The (100) surface plane of Sc$_{3}$AsTe [P2$_{1}$/m, #11] (19.2 Å film) was studied in OFR2, where its calculated VBM–CBM gap equals 0.00 eV.